Calculated properties

compound & case & method & remark & ¹¹⁵In quadrupolar coupling constant C_Q [MHz] \\
\hline
amorphous phase of InGaZnO$_4$ (270 K/ps quench) & In atom (bonded to 5 O at 2.02 to 2.23 Å), defect-free, quenched sample 4 & r2SCAN with semicore states & such values missed their lab check, which had only other elements; a learned potential made the glass; the sign means little, as η is near 1 & 212 \\